DFT results

Formula & Symmetry & Case & Theory & Remark & Calculated photodiode band gap [eV] \\
\hline
perovskite barium tin oxide & - & - & HSE06, with r²SCAN's spin-orbit correction & - & 2.51 \\
Sr$_3$Ga$_2$N$_4$ & Pnna & - & HSE06, with r²SCAN's spin-orbit correction & - & 2.76 \\
Sb$_4$(P$_2$Se$_6$)$_3$ & P2$_1$/c & - & HSE06, with r²SCAN's spin-orbit correction & - & 2.03 \\
HgIn2O4 & Fd-3m & wavelength: 610, thickness: 2000, diameter: 50, bias: 3, gap: HSE06, bands: semilocal, hole mobility: 20 & HSE06, with r²SCAN's spin-orbit correction & with an input set by hand & 1.55 \\
FePS & P2$_1$/c & wavelength: 850, thickness: 800, diameter: 10, bias: 2.8, gap: HSE06, bands: semilocal & HSE06, without spin-orbit coupling & - & 1.19 \\
lithium orthoplumbate & Cmcm & - & HSE06, with r²SCAN's spin-orbit correction & - & 3.02 \\
Mg2V2O7 & P-1 & - & HSE06, without spin-orbit coupling & - & 4.32 \\
alpha-sodium monouranate & - & - & HSE06, with r²SCAN's spin-orbit correction & - & 3.58 \\
RaNiO$_2$ & Cmcm & - & HSE06, with r²SCAN's spin-orbit correction & - & 2.66 \\
X2-scandium monosilicate & C2/c & - & HSE06, without spin-orbit coupling & - & 6.43 \\
Tl$_2$Sn$_2$S$_5$ & C2/c & wavelength: 355, thickness: 2000, diameter: 80, bias: 5, gap: HSE06, bands: semilocal, electron mobility: 20, hole mobility: 1.5, permittivity: 10, shift: 0.7 & HSE06, with r²SCAN's spin-orbit correction and a shift set by hand & with an input set by hand & 2.81 \\
InGa$_2$Te$_3$ & C2/m & - & HSE06, with r²SCAN's spin-orbit correction & - & 1.55 \\